Simulation summary

monoclinic ammonium dithiocarbamate (space group Cc) by r²SCAN+rVV10 => 2p-projected electron count per C site in the occupied bands 2.0, centre of gravity of the occupied C 2p states with respect to the top of the valence band -5.29 eV, 1s-projected electron count per H site in the occupied bands 0.5, centre of gravity of the occupied H 1s states with respect to the top of the valence band -8.57 eV, 2p-projected electron count per N site in the occupied bands 4.0, centre of gravity of the occupied N 2p states with respect to the top of the valence band -7.72 eV
MgCdSe2 (space group Pc) by r²SCAN+rVV10 => 4d-projected electron count per Cd site in the occupied bands 10, centre of gravity of the occupied Cd 4d states with respect to the top of the valence band -7.75 eV, 4p-projected electron count per Se site in the occupied bands 5.3, centre of gravity of the occupied Se 4p states with respect to the top of the valence band -1.84 eV
rhombohedral Ag4Zn (space group R-3m) by r2SCAN => 4d-projected electron count per Ag site in the occupied bands 9.9, occupied Ag 4d band center relative to the Fermi level -4.90 eV, 3d-projected electron count per Zn site in the occupied bands 10, occupied Zn 3d band center relative to the Fermi level -7.79 eV
monoclinic Mg2PtZn6 (space group C2/m) by r2SCAN => 5d-projected electron count per Pt site in the occupied bands 9.4, occupied Pt 5d band center relative to the Fermi level -3.56 eV, 3d-projected electron count per Zn site in the occupied bands 10, occupied Zn 3d band center relative to the Fermi level -7.73 eV
cubic Ru2CrGe (space group Fm-3m) by r2SCAN => 4p-projected electron count per Ge site in the occupied bands 2.8, centre of gravity of the occupied Ge 4p states with respect to the top of the valence band -5.01 eV
ScHf2AgN (space group P4/mmm) by r2SCAN => 2p-projected electron count per N site in the occupied bands 4.1, occupied N 2p band center relative to the Fermi level -5.20 eV
Pb2InGaS5 (space group Cmc21) by r2SCAN => 6s-projected electron count per Pb site in the occupied bands 1.9, centre of gravity of the occupied Pb 6s states with respect to the top of the valence band -6.93 eV, 6p-projected electron count per Pb site in the occupied bands 1.5, 5s-projected electron count per In site in the occupied bands 0.9, centre of gravity of the occupied In 5s states with respect to the top of the valence band -6.05 eV, 5p-projected electron count per In site in the occupied bands 1.5
monoclinic ZrVO4 (space group P2/c) by r²SCAN+U => 4d-projected electron count per Zr site in the occupied bands 1.7, centre of gravity of the occupied Zr 4d states with respect to the top of the valence band -4.83 eV, 3d-projected electron count per V site in the occupied bands 2.9, centre of gravity of the occupied V 3d states with respect to the top of the valence band -3.65 eV, 2p-projected electron count per O site in the occupied bands 4.9, centre of gravity of the occupied O 2p states with respect to the top of the valence band -3.95 eV
tetragonal Ba2MgAu3Sn4 (space group P-4m2) by r2SCAN => 5p-projected electron count per Sn site in the occupied bands 3.3, occupied Sn 5p band center relative to the Fermi level -2.52 eV
tetragonal Zr2Cu (space group I4/mcm) by r2SCAN => 4d-projected electron count per Zr site in the occupied bands 3.2, occupied Zr 4d band center relative to the Fermi level -1.38 eV, 3d-projected electron count per Cu site in the occupied bands 9.6, occupied Cu 3d band center relative to the Fermi level -3.61 eV
triclinic PdPt2Te2 (space group P-1) by r2SCAN => 5p-projected electron count per Te site in the occupied bands 4.0, occupied Te 5p band center relative to the Fermi level -4.77 eV
Ba2Zn2SnSi (space group P-6m2) by r2SCAN => 5p-projected electron count per Sn site in the occupied bands 4.2, occupied Sn 5p band center relative to the Fermi level -1.80 eV, 3p-projected electron count per Si site in the occupied bands 4.2, occupied Si 3p band center relative to the Fermi level -1.80 eV